DFT results

LAK on r2SCAN geometries gives the 96 O atoms in amorphous phase of InGaZnO4 (3 K/ps quench) (pristine, quenched model 4) (remark: such values missed their lab check; a learned potential made the glass) a mean absolute ¹⁷O quadrupolar coupling constant C_Q over all sites of 3.38 MHz, a mean abs(C_Q) of ¹⁷O (44 sites, O–metal CN = 3) of 4.52 MHz and a mean abs(C_Q) of ¹⁷O (51 sites, O–metal CN = 4) of 2.41 MHz.

r2SCAN meta-GGA predicts that amorphous In-Ga-Zn-O (In:Ga:Zn = 1:1:2) (defect-free) (remark: such values missed their lab check; a learned potential made the glass) has an ensemble average of the mean ¹⁷O C_Q magnitude over 6 quenched structures of 3.50 MHz, a mean absolute C_Q(¹⁷O), min. of 6 quenched samples of 3.29 MHz, a ¹⁷O ⟨abs(C_Q)⟩ (max over 6 quenched cells) of 3.67 MHz, a scatter (1σ) of the mean size of the quadrupole coupling C_Q of ¹⁷O (over 6 quenched samples) of 0.12 MHz, a mean size of the quadrupole coupling C_Q of ⁶⁷Zn (mean over 6 quenched samples) of 22.1 MHz and a mean size of the quadrupole coupling C_Q of ⁶⁷Zn (lowest of 6 quenched samples) of 20.1 MHz.

LAK on r2SCAN geometries predicts that the 84 O atoms in amorphous In-Zn-O with In:Zn = 1:2 (pristine, quenched model 1) (remark: such values missed their lab check; a learned potential made the glass) has a mean absolute ¹⁷O quadrupolar coupling constant C_Q over all sites of 2.36 MHz, a mean abs(C_Q) of ¹⁷O (9 sites, O–metal CN = 3) of 3.65 MHz, a mean abs(C_Q) of ¹⁷O (72 sites, O–metal CN = 4) of 2.20 MHz and a mean abs(C_Q) of ¹⁷O (3 sites, O–metal CN = 5) of 2.41 MHz.

LAK on r2SCAN geometries gives the 96 O atoms in amorphous In-Ga-Zn-O (In:Ga:Zn = 1:3:2) (pristine, quenched model 5) (remark: such values missed their lab check; a learned potential made the glass) a mean absolute ¹⁷O quadrupolar coupling constant C_Q over all sites of 3.88 MHz, a mean abs(C_Q) of ¹⁷O (65 sites, O–metal CN = 3) of 4.59 MHz and a mean abs(C_Q) of ¹⁷O (30 sites, O–metal CN = 4) of 2.32 MHz.

r2SCAN meta-GGA predicts that the 84 O atoms in amorphous In-Ga-Zn-O (In:Ga:Zn = 1:3:6) (pristine, quenched model 4) (remark: such values missed their lab check; a learned potential made the glass) has a mean absolute ¹⁷O quadrupolar coupling constant C_Q over all sites of 3.49 MHz, a mean abs(C_Q) of ¹⁷O (32 sites, O–metal CN = 3) of 4.86 MHz and a mean abs(C_Q) of ¹⁷O (52 sites, O–metal CN = 4) of 2.65 MHz.

r2SCAN meta-GGA gives amorphous In-Ga-Zn-O (In:Ga:Zn = 3:1:1) (defect-free) (remark: such values missed their lab check; a learned potential made the glass) an ensemble average of the mean ¹⁷O C_Q magnitude over 4 quenched structures of 3.27 MHz, a mean absolute C_Q(¹⁷O), min. of 4 quenched samples of 3.06 MHz, a ¹⁷O ⟨abs(C_Q)⟩ (max over 4 quenched cells) of 3.48 MHz, a scatter (1σ) of the mean size of the quadrupole coupling C_Q of ¹⁷O (over 4 quenched samples) of 0.18 MHz, a mean size of the quadrupole coupling C_Q of ⁶⁷Zn (mean over 4 quenched samples) of 21.8 MHz and a mean size of the quadrupole coupling C_Q of ⁶⁷Zn (lowest of 4 quenched samples) of 19.4 MHz.

HSE06 on r2SCAN geometries gives the 81 O atoms in amorphous In-Zn-O with In:Zn = 1:3 (pristine, quenched model 3) (remark: such values missed their lab check; a learned potential made the glass) a mean absolute ¹⁷O quadrupolar coupling constant C_Q over all sites of 2.45 MHz, a mean abs(C_Q) of ¹⁷O (4 sites, O–metal CN = 3) of 3.90 MHz, a mean abs(C_Q) of ¹⁷O (74 sites, O–metal CN = 4) of 2.37 MHz and a mean abs(C_Q) of ¹⁷O (3 sites, O–metal CN = 5) of 2.43 MHz.